## ZrSSe [#156]
TASK results
calculated minimum direct band gap: 1.964 eV

## wurtzite magnesium selenide [#186]
HSE results
remark: doubtful: it includes the strain energy of another functional's geometry
E_f: -1.4 eV/atom
measured: MgSe (rocksalt, Fm-3m): formation enthalpy -272.3 kJ/mol (298 K)

## BeCd3S2Se2 [R3m]
r²SCAN results
softest optical mode frequency at q = 0 (negative if unstable): 28.48 cm-1
average ε∞: 5.819
mean long-wavelength refractive index: 2.412

## HfZrCGe [#187]
HSE12s results
calculated bandgap: 0.0 eV

## Li3LuSc2Te6 [P-31m]
rMS-RPBEl results
volume: 27 A^3/atom

## W8NbMo [#2], -4.5% biaxial strain in the (001) plane
HSE results
volume: 15 A^3/atom

## Tl3BiTe4 [#139]
HSE results
remark: without LO-TO splitting
highest phonon wavenumber at q = 0 (without LO–TO splitting): 100 cm-1

## MoNi [Pmma], on the lattice of MoIr
r²SCAN results
electronic density of states near the Fermi level (within about 0.2 eV): 0.996 states/eV per atom
Fermi-surface average of vF: 2.921 10⁵ m/s